With DFT-r2SCAN, we obtain for monoclinic MnFe3Ga2 (C2/c, No. 15) a mean Bader charge (Mn) of 0.31 e, a mean Bader charge (Fe) of -0.05 e and a mean Bader charge (Ga) of -0.08 e.